| Formula | Space group | System | Theory | Remark | Result |
|---|---|---|---|---|---|
| MoTiGe4 | No. 65 | - | HISS | - | calculated band gap 0.00 eV |
| RhO2F6 | No. 2 | at 4 GPa | r2SCAN+D3(BJ) | - | net magnetic moment 0.11 μB/atom |
| Mo3Nb | No. 123 | - | PET-OMAD-S (machine-learned potential) | - | shear modulus (Hill average) 81.29 GPa; Young's modulus (Hill average) 218.2 GPa; elastic constant C11 388.6 GPa; elastic constant C12 151.8 GPa; elastic constant C13 152.5 GPa; elastic constant C33 382.8 GPa |
| InAlSe2Te | Cm | +1.6% biaxial strain in the (001) plane | r2SCAN+D3(BJ) | without LO-TO splitting | highest zone-center phonon frequency 312 cm-1 |